Simulation summary

crystal  system  theory  remark  distance from Tl to its nearest neighbor [Å]
an extra Tl atom in hydrogenated amorphous silicon nitride (SiN:H) with 20% H  charge +2, mean over cells' lowest sites  r2SCAN meta-GGA  this method missed its lab check; the glass is a bond-switching model; charge or spin leaves the guest in some cells; the guest binds to a flaw of the glass in some cells  2.77
thallium interstitial in amorphous Si3N4  net charge +3, mean of per-cell minimum-energy sites  r2SCAN meta-GGA  this method missed its lab check; a learned potential made the glass; charge or spin leaves the guest in some cells; the guest binds to a flaw of the glass in some cells  2.25